Calculations on the (111) surface of HfOS (P213) with r2SCAN yield a specific surface energy of 0.90 J m⁻².
With r2SCAN, we obtain for Sc3IrO (Cmcm) a width of the photon-energy range with indefinite permittivity of 0.00 eV, a chroma of 10, a lightness index L* of 72, a CIELAB red–green component of 2, a CIELAB yellow-blue coordinate b* of 10 and a smallest eigenvalue of the plasma frequency tensor of 1.88 eV.
Calculations on Ca2PN3 (Cmce) with r2SCAN+U+rVV10 yield a V/N of 12.4 Å^3/atom.
With r2SCANh, we obtain for LaPaTe4 (R-3m) an ε(0) of 21.5.
With r2SCAN, we obtain for scheelite-type PrVO4 a shear modulus G of 55 GPa and a Young's modulus E of 147 GPa.
Calculations on SnTe (Pnma) with HSE06+D3 yield a computed E_gap of 0.16 eV. Experimentally, SnTe (NaCl type, Fm-3m) has a band gap of 0.18 eV (300 K).
With r2SCAN, we obtain for the (211) facet of Tm2MgGe2 (P4/mbm) a specific surface energy of 1.31 J m⁻².
With r2SCAN, we obtain for the (111) surface of FeAl3 (P42/mnm) (no spin) a WF of 4.24 eV.